First-principles data

crystal; space group; method; result; measured
Al16Hf16Ni31Pb; I-4m2; r2SCAN; "density 9.82 g/cm³; energy above competing phases 59 meV/atom; cohesive energy 5.37 eV/atom; states at Fermi level 0.70 per eV per atom"; -
Sc6TaTe7I7; P-3; r2SCAN+D4; "density 5.28 g/cm³; energy above competing phases 100 meV/atom"; -
1T-CrS2; -; r2SCAN+rVV10; "density 3.73 g/cm³; energy above competing phases 120 meV/atom; cohesive energy 4.06 eV/atom; states at Fermi level 0.52 per eV per atom"; -
Be8C3Li2N2; R-3m; r2SCAN; "density 2.42 g/cm³; energy above competing phases 16 meV/atom; cohesive energy 4.95 eV/atom"; -
AsB; R3m; r2SCAN+rVV10; "density 5.24 g/cm³; energy above competing phases 12 meV/atom; cohesive energy 4.79 eV/atom"; AsB (F-43m): density = 5.22 g/cm³
CoLuSi; P4/nmm; r2SCAN; "density 8.94 g/cm³; energy above competing phases -22 meV/atom; cohesive energy 5.29 eV/atom; states at Fermi level 0.47 per eV per atom"; -
ClF2Pr; Pnma; r2SCAN+rVV10; "density 5.06 g/cm³; energy above competing phases 23 meV/atom"; -
Cl6Ge2H4PTl; P21; r2SCAN+rVV10; "density 3.31 g/cm³; energy above competing phases 1 meV/atom; cohesive energy 2.97 eV/atom"; -
Ir2Cu3; R-3m; r2SCAN; "density 14.85 g/cm³; energy above competing phases 66 meV/atom; cohesive energy 5.12 eV/atom; states at Fermi level 0.60 per eV per atom"; -
Rb3Zn4GaF12; I4mm; r2SCAN+rVV10; "density 5.00 g/cm³; energy above competing phases 56 meV/atom; cohesive energy 3.84 eV/atom"; -
Ti4B2O11; P2/c; r2SCAN; "density 3.75 g/cm³; energy above competing phases 70 meV/atom; cohesive energy 6.69 eV/atom"; -
Hg2OsPd2Zr2; I4/mmm; r2SCAN; "density 12.56 g/cm³; cohesive energy 4.54 eV/atom; states at Fermi level 0.50 per eV per atom"; -